First-principles data

When K2MgNiF6 (space group P4/mmm) is calculated with r²SCAN+U, the bulk modulus is 82 GPa.